Formula  Space group  Case  Theory  Remark  Result
OH-terminated a-WO3 (4.1 OH/nm²) as a model for tungsten native oxide  -  bis(ethylcyclopentadienyl)ruthenium adsorbed on a full inhibitor layer of (dimethylamino)trimethylsilane (bound by SiMe3(NMe2) + H* → SiC3H9* + C2H7N; 2.7 per nm²), 1.46 nm² cell, gas at 10 Pa  transition-state theory on optB88-vdW//r²SCAN+rVV10  not checked against measurements; one patch of a glass that a learned potential made; with estimated vibrations  log10(θ) at adsorption-desorption equilibrium for the intact molecule, 250 °C, reactions ignored -6.7
gas-phase abstraction Ti(N(CH3)2)4 + OH → Ti(CH3NCH2)(N(CH3)2)3 + H2O  -  -  ωB97M-V//ωB97X-D3(BJ)  this method missed its lab check on transition metals' reaction enthalpies  enthalpy of reaction at 298 K -127.4 kJ mol⁻¹; reaction Gibbs energy ΔrG at 100 °C and 1 bar -135.5 kJ mol⁻¹; reaction Gibbs energy ΔrG at 200 °C and 1 bar -137.4 kJ mol⁻¹; reaction Gibbs energy ΔrG at 300 °C and 1 bar -139.3 kJ mol⁻¹; reaction Gibbs energy ΔrG at 400 °C and 1 bar -141.1 kJ mol⁻¹
Si3N4  -  N primary knock-on atom (PKA), β-Si3N4 structure, off the threefold axes, bonded to 3 Si, 182-atom cell at 0 K, kicked about 3° off the line of one of its bonds, towards that neighbour, 3° from pointing at a bonded neighbour, 90° from the c axis, on a line that passes 0.1 Å from the Si atom 1.7 Å ahead  r²SCAN molecular dynamics  not checked against measurements  E_stored (relaxed defects, E_PKA = 46.9 eV) 10.19 eV; E_stored (relaxed defects, E_PKA = 51.4 eV) 10.19 eV
amorphous In-Ga-Zn-O (In:Ga:Zn = 2:2:1)  -  O atom (bonded to 2 In and 1 Ga at 1.90 to 2.11 Å), defect-free, quenched sample 4  LAK on r²SCAN geometries  such values missed their lab check; a learned potential made the glass  ¹⁷O quadrupole coupling constant (C_Q) 4.60 MHz
polar orthorhombic (Pca21) ZrO2 with Gd on 6.25% of the cation sites and compensating vacancies on 1.56% of the O sites  -  (001) film at -1% biaxial strain, one quasi-random Zr30Gd2O63 cell, uniform polarization reversal through the tetragonal structure  r2SCAN  not checked against measurements  energy barrier to polarisation reversal, ΔEb 29.2 meV per formula unit; total energy change on polarization reversal with the dopant configuration frozen 17.6 meV per formula unit; switched charge density along c divided by two (Ps) 48.9 μC cm⁻²
Ti(OMe)4 adsorbed on bare cubic TaN(100), distorted  -  coverage 0.65 per nm², intact  rev-vdW-DF2  the thin slab distorts; the surface is metastable, as it has a lower form  minimum Ti-N distance between adsorbate Ti and surface N 1.97 Å
Ta_Al in NiAl(110) (top surface layer, Al/Ni-terminated)  -  -  RPBE on rescaled rev-vdW-DF2 geometries  the same calculation in rev-vdW-DF2 missed its lab check on pure metals  substitution energy of Ta for Al relative to bulk Ta and bulk Al 1.39 eV; segregation energy E_seg with respect to the same type of site at a depth of 4.2 Å (negative if this site is favoured) 0.11 eV
B19 WIr  -  -  RPBE + Boltzmann transport  the same calculation in r2SCAN missed its lab check  ρph along the a axis at 373 K 15.2 micro-ohm cm; electron-phonon resistivity at 373 K along [010] 15.0 micro-ohm cm; c-axis phonon-limited resistivity at 373 K 15.6 micro-ohm cm; ρph,avg at 373 K (average over directions) 15.3 micro-ohm cm
gas-phase dissociative ionization e⁻ + GeMe(OMe) → Ge(OMe) + CH3⁺ + 2 e⁻  -  -  r²SCAN-D4//ωB97X-D3(BJ)  not checked against measurements  thermodynamic threshold energy at 0 K 12.75 eV
the reaction COH* → OH* + C* on Si-terminated NiSi2(111)  -  -  r²SCAN+rVV10//rev-vdW-DF2  the same calculation in rev-vdW-DF2 missed its lab check  activation energy (Ea) relative to the adsorbed reactant state 0.65 eV
HF2⁻-induced splitting of the Si–N bond of the water-solvated silicon nitride cluster Si(OH)3-NHSiF3  -  3 further explicit waters, etchant at 1 mol/L, associative path  ωB97M-V/SMD//B3LYP-D4  this method missed its lab check  electronic energy of INT3 (adduct) relative to the separated reactants -65.4 kJ mol⁻¹; electronic energy of the fourth transition structure (breaking of the Si–N bond) measured from the reactants at infinite separation -60.3 kJ mol⁻¹; electronic energy of the post-reactive complex measured from the reactants at infinite separation -94.5 kJ mol⁻¹
amorphous In-Ga-Zn-O (In:Ga:Zn = 1:1:2)  -  Ga atom (bonded to 4 O; 3.21 Å from the defect) at interstitial H (charge -1; as H on metal; nearest metals Ga at 1.6 Å, Zn at 1.9 Å, Zn at 2.3 Å, In at 3.0 Å and Zn at 3.2 Å)  r2SCAN  not checked against measurements; a learned potential made the glass; usually not the lowest form at this charge; includes a lasting rearrangement of the glass; without the cell's charged background, about 0.2 eV higher per unit of positive charge; with the core hole its sign may differ  initial-state ΔBE(Ga 1s) vs. the Ga mean in the defect-free film 0.03 eV; Ga 1s BE shift (initial state only, same atom, defective minus pristine) -0.09 eV
PbZrO3  Pbam, No. 55  Y-on-Pb substitution, on the 4h site with 8 O neighbours at a mean 2.73 Å  HSE06  the carriers may be the host's own; this method missed its lab check  most positive stable charge state 1 e
ZnTe  F-43m  H on Te's site  r²SCAN+rVV10  -  dNN(H–Zn) at q = +1 1.77 Å; distance of the H atom from the lattice site, charge +1 1.03 Å; dNN(H–Zn) at q = -1 1.63 Å; distance of the H atom from the lattice site, charge -1 1.37 Å; dNN(H–Zn) at q = -2 1.61 Å; distance of the H atom from the lattice site, charge -2 1.50 Å
0.25 ML O(fcc)/Ir(111)-(2×2)  -  N atom (bonded to 2 C and Zr, and to Ir of the surface; one of 2 alike) of intact adsorbed Zr(NMe2)4, coverage 0.98 per nm²  r²SCAN ΔSCF on r²SCAN+rVV10 geometries  its lab check passed, but had no case like this  N 1s core-level binding energy relative to EF (calibrated against one experimental peak) 397.70 eV
ZnO:Se (P63mc, [Se] = 2.6×10²¹ cm⁻³, 6.25% of O sites)  -  periodic array of neutral dopants, at the undoped r2SCAN lattice, no spin-orbit coupling  r2SCAN  not checked against measurements  conduction electron group velocity as a fraction of the undoped band's at the filling level for one electron per dopant atom, corrected for folding by the dopant superlattice 1.02; spectral weight of the unfolded conduction band at the level corresponding to one electron per dopant 89 %; Se character of the CB (at EF for 1 e⁻ per dopant) 3.0 %; projected weight of the undoped conduction band on the atom to be replaced, at the level one electron per dopant would reach 3.7 %
AlMe3 adsorbed on bare GaAs(110)  -  coverage 0.74 per nm², intact  rev-vdW-DF2//r²SCAN+rVV10  the same calculation in r2SCAN+rVV10 missed its lab check; counts from the monomer, though the vapour can be largely dimers  adsorption energy (negative if bound) -0.94 eV
Nb2N  P-31m, No. 162  vacancy-assisted Ru migration, on Nb's site, paired with a vacancy of Nb, rich limits set by the pure elements or spontaneous vacancies, ignoring other compounds  optB86b-vdW on r²SCAN geometries  the same calculation in r2SCAN missed its lab check; a structure wasn't relaxed in its final electronic state; diffusion in real samples may be far faster  Nb-rich activation energy for diffusion via equilibrium vacancies 5.57 eV; N-rich activation energy for diffusion via equilibrium vacancies 3.99 eV
wz-GaN with a cation-site Nd concentration of 4.17%  -  stress-free, one quasi-random Ga46Nd2N48 cell, uniform polarization reversal through the layered hexagonal structure  LDA  the same calculation in r2SCAN+rVV10 missed its lab check; real films switch at far lower fields  Ec (intrinsic, max. path slope, forward) 39.3 MV/cm; backward-switching intrinsic Ec, from the steepest gradient of the energy–polarization path 39.3 MV/cm
bare (0001) face of ruthenium  -  reaction HfCp(NMe2)3 → C11H22HfN3* + H* (by C-H scission; HfCp(NMe2)3 = (cyclopentadienyl)tris(dimethylamido)hafnium) at a full inhibitor layer of butylamine (bound by BuNH2 → C4H10N* + ½ H2; 2.5 per nm²), less one molecule per cell,, 1.57 nm² cell, gas at 10 Pa  transition-state theory on rev-vdW-DF2//r²SCAN+rVV10  not checked against measurements; an unconfirmed saddle; assumes that the H is carried off; with estimated vibrations  log₁₀ of the net reaction rate per surface site (s⁻¹) at 150 °C, side reactions ignored 3.9; log₁₀ of the net reaction rate per surface site (s⁻¹) at 250 °C, side reactions ignored 3.5; log₁₀ of the net reaction rate per surface site (s⁻¹) at 350 °C, side reactions ignored 2.0
h-BN (monolayer, free-standing), defect: Si_B  -  -  rev-vdW-DF2  -  ground-state charge for electron chemical potential at midgap 0.00 e
amorphous InGaZnO4 of low density (5.53 g/cm³)  -  O atom (neighbours Ga at 1.86 Å (which has 4 O), Ga at 1.94 Å (4 O), In at 2.06 Å (5 O); 2.79 Å from the defect) at interstitial H (charge -1; as H on metal; nearest metals Ga at 1.6 Å, Zn at 1.7 Å, Ga at 3.1 Å, Ga at 3.1 Å and Ga at 3.1 Å)  r2SCAN  not checked against measurements; a learned potential made the glass; usually not the lowest form at this charge; without the cell's charged background, about 0.2 eV higher per unit of positive charge; with the core hole its sign may differ  initial-state ΔBE(O 1s) vs. the O mean in the defect-free film -0.14 eV; O 1s BE shift (initial state only, same atom, defective minus pristine) -0.48 eV
alpha-quartz SiO2  P3221  As on Si's site next to a vacancy of O, in its lowest form at each charge  HSE06  the supercell may bias an open shell's anisotropy; not checked against measurements  minimum principal component of the elastic dipole tensor for q = 0 (positive = expansive) -1.9 eV; intermediate eigenvalue of the elastic dipole tensor in charge state 0 (positive for lattice expansion) -1.2 eV; largest principal value of the elastic dipole tensor in charge state 0 (positive for lattice expansion) 2.1 eV
fluorine-passivated α-Al2O3(0001) with 10.2 fluorine atoms per nm²  -  reaction Al* + 3 F* + 3 SiCl4(g) → Al vacancy + AlCl3(g) + 3 SiFCl3(g) at a top Al atom (originally bonded to 3 F and 3 O), in a rebuilt form of the surface, 1.37 nm² cell  rev-vdW-DF2//r²SCAN+rVV10  r2SCAN+rVV10 missed its lab check on which materials etch; the starting site has a lower form; the surface has many rebuilt forms, and lower ones may exist  overall reaction energy, normalized per atom removed 3.31 eV